Computed values

r2SCAN meta-GGA run on Zr2Cu2GeSiAs2 [P-4m2] finished: lightness (L*) = 75, a* = -2, CIE b* = 3, CIE 1976 a,b chroma = 4
r2SCAN meta-GGA run on tetragonal Ca2RhCu3Ge4 [P-4m2] finished: lightness (L*) = 82, a* = 0.00, CIE b* = 18, CIE 1976 a,b chroma = 18
r2SCAN meta-GGA run on monoclinic Sc2Ni2Si [C2/c] finished: lightness (L*) = 75, a* = 3, CIE b* = 1, CIE 1976 a,b chroma = 3
r²SCAN+rVV10 run on tetragonal BaMgSb2 [I4/mmm] finished: lightness (L*) = 55, a* = -1, CIE b* = -15, CIE 1976 a,b chroma = 15
r2SCAN meta-GGA run on orthorhombic Pd2RuSe2 [Ibam] finished: lightness (L*) = 78, a* = 0.00, CIE b* = 0.00, CIE 1976 a,b chroma = 0.00
r2SCAN meta-GGA run on tetragonal Ba2Mg4InSi3 [P-4m2] finished: lightness (L*) = 72, a* = -3, CIE b* = -6, CIE 1976 a,b chroma = 7
r2SCAN meta-GGA run on tetragonal BaMgSn [P4/nmm] finished: lightness (L*) = 77, a* = 0.00, CIE b* = 5, CIE 1976 a,b chroma = 5
r2SCAN meta-GGA run on monoclinic Ba3Ag2Ge2 [C2/m] finished: lightness (L*) = 73, a* = -6, CIE b* = 7, CIE 1976 a,b chroma = 9
r2SCAN meta-GGA run on tetragonal Sr5AuIn4 [P4/mmm] finished: lightness (L*) = 80, a* = 5, CIE b* = 2, CIE 1976 a,b chroma = 5
r2SCAN meta-GGA run on monoclinic Sr2Ni2In3 [C2/m] finished: lightness (L*) = 77, a* = 0.00, CIE b* = 3, CIE 1976 a,b chroma = 3
r2SCAN meta-GGA run on tetragonal Mg6CuGa [I4/mmm] finished: lightness (L*) = 95, a* = 0.00, CIE b* = 0.00, CIE 1976 a,b chroma = 1
r2SCAN meta-GGA run on trigonal SrCaMg2Sn2 [P-3m1] finished: lightness (L*) = 80, a* = -4, CIE b* = 4, CIE 1976 a,b chroma = 5